Calculations on TiSn$_7$O$_{16}$ (C2) with HSE yield a mixing enthalpy with respect to Pbcn TiO$_2$ and Pbcn SnO$_2$ of 9.104 meV/atom.
With MACE-MPA-0 (machine-learned potential), we obtain for Sr$_4$CrFeO$_6$ (C2/m) (remark: not the ground state) a B$_0$ of 82 GPa.
Calculations on HfZrTaSe$_6$ (R3) with r²SCAN+rVV10 (remark: doubtful: it includes the strain energy of another functional's geometry) yield a mixing enthalpy with respect to R$\bar{3}$ Zr$_2$TaSe$_6$ and R$\bar{3}$ Hf$_2$TaSe$_6$ of -0.154 meV/atom.
Calculations on a neutral Sn vacancy (next to 6 S) in a sheet of Sn2PtS5Se (27-atom cell) with HSE yield a calculated max. energy gap near E$_F$ of 1.720 eV and a calculated energy separation between the highest filled and lowest empty states of 1.720 eV.
Calculations on a free-standing 2D crystal of Sb$_2$STe$_2$ (Pm) (1 monolayer) with r²SCAN+rVV10 (remark: doubtful) yield an E$_{vac}$ − E$_{CBM}$ of 4.47 eV.
With HSE, we obtain for P substituting for N (site 4 of 4) in ZnAl4GeN6 (Cm) (1 in 18) a unit cell dimension a of 5.497 Å, a unit cell dimension b of 9.516 Å, a lattice parameter c of 5.115 Å, a mean dopant–neighbour distance over the 4 closest atoms of 2.212 Å and a change in cell volume per atom of 3.960 %.
With HSE, we obtain for Rb$_2$BaCd$_2$Se$_3$S (Cm) (remark: doubtful: the cell and its end members may not have kept one structure) a mixing enthalpy with respect to C2/m Rb$_2$BaCd$_2$Se$_4$ and C2/m Rb$_2$BaCd$_2$S$_4$ of 6.759 meV/atom.
With optB86b-vdW, we obtain for Co substituting for Fe (site 3 of 3) in W2Fe3Al2 (R3m) (1 in 12) (remark: doubtful: it includes the strain energy of another functional's geometry) an energy of substitution of 0.21 eV.
With r²SCAN, we obtain for neutral antisite In on the Pd sublattice in Sc$_4$RhPd$_2$In (R$\bar{3}$m) (32-atom cell, μ$_i$ = μ$_i$(pure element)) an energy of formation of 0.99 eV.
Calculations on Zr$_4$PtGa$_3$ (P4/mmm) with HSE yield a calculated VBM–CBM gap of 0.00 eV.
Calculations on Be12Fe (I4/mmm) with HISS yield a D(E) averaged from about 0.4 eV below to about 0.4 eV above E$_F$ of 0.097 states/eV per atom.
Calculations on a sheet of HfTiSe4 (C2/m) (2 layers) with HSE06+D3(BJ) yield a calculated minimum vertical band gap of 0.590 eV.
Calculations on Rb$_2$Cu$_2$HfTe$_4$(010) surface (C2/m) (8.3 Å thin film) with r²SCAN yield a surface energy of 0.29 J/m^2.
With HSE, we obtain for Si replacing Sb in RbSrSb (P4/nmm) (1 out of 8) a unit cell dimension a of 5.685 Å, a lattice parameter c of 8.495 Å, a mean dopant–neighbour distance over the 5 closest atoms of 3.267 Å and a change in cell volume per atom of -0.651 %.
With r²SCAN, we obtain for Lu$_3$CuO$_6$ (P$\bar{1}$) an average volume per atom of 12.3 Å3/atom.
Calculations on Tl replacing Cd in CdZn$_2$Te$_3$ (Cc) (1 out of 6) with M08-HX (remark: doubtful) yield a calculated max. energy gap near E$_F$ of 2.244 eV and a calculated energy separation between the highest filled and lowest empty states of 2.244 eV.